DFT results

| Formula | Case | Method | Remark | Result |
|---|---|---|---|---|
| Ti(CH3NCH2)* on Si-terminated TiSi(210) (cell axes b < c < a) | - | rev-vdW-DF2 | - | maximum C-N bond length within the adsorbate 1.46 Å |
| CH3NCH2* on Al/Co-terminated CoAl(110) | - | rev-vdW-DF2 | - | maximum C-N bond length within the adsorbate 1.47 Å |
| Zr(CH3NCH2)(N(CH3)2)2Cp adsorbed on Si-terminated ZrSi2(021) (axes c < a < b) | - | rev-vdW-DF2 | - | maximum C-N bond length within the adsorbate 1.48 Å; maximum Zr-C bond length within the adsorbate 2.84 Å; length of the longest C-C bond within the adsorbed species 1.42 Å |
| CH3NCHC(CH2)O on Ni-terminated delta-Ni2Si(100) (axes b < a < c) | - | rev-vdW-DF2 | - | maximum C-N bond length within the adsorbate 1.48 Å |
| Mo((CH3)3CN)2(N(CH3)2)2 adsorbed on Mo/Si-terminated tetragonal MoSi2(110) | - | rev-vdW-DF2 | - | maximum C-N bond length within the adsorbate 1.50 Å; d(C–H) in the adsorbate 1.16 Å |
| Ti(CH3NCH2)(N(CH3)2) adsorbed on Si-terminated C54-TiSi2(111) | - | rev-vdW-DF2 | - | maximum C-N bond length within the adsorbate 1.48 Å |
| Sc(cyclo[CCHCHCHCH])(Me-amd)Cp adsorbed on Al/Sc-terminated Al3Sc(111) | Me-amd: N,N'-dimethylacetamidinate | rev-vdW-DF2 | - | maximum C-N bond length within the adsorbate 1.47 Å; maximum Sc-C bond length within the adsorbate 2.61 Å; length of the longest C-C bond within the adsorbed species 1.50 Å |
| Rh(Me-amd)(CO)2 adsorbed on Rh(111) precovered with 23.5 B per nm² | 1.57 nm² cell, Me-amd: N,N'-dimethylacetamidinate | rev-vdW-DF2 | the surface itself rearranges; an adsorbed state may be short-lived; the layer has a lower arrangement that the search missed; the search may have missed a lower arrangement of the layer | maximum C-N bond length within the adsorbate 1.47 Å; r(C–C) within the adsorbate 1.50 Å; maximum Rh-C bond length within the adsorbate 2.15 Å; maximum C-O bond length within the adsorbate 1.38 Å |
| Ni(dmap) adsorbed on Ni/Si-terminated NiSi(111) | dmap: 1-dimethylamino-2-propoxide | rev-vdW-DF2 | - | maximum C-N bond length within the adsorbate 1.50 Å |
| CH3CH(CH2)NC(CH3)O on Co(0001) | - | rev-vdW-DF2 | - | maximum C-N bond length within the adsorbate 1.49 Å; d(C–O) in the adsorbate 1.27 Å |
| Ta(CH3NCH2) adsorbed on the nitrogen-terminated (10-11) face of epsilon-phase TaN | - | rev-vdW-DF2 | - | maximum C-N bond length within the adsorbate 1.45 Å |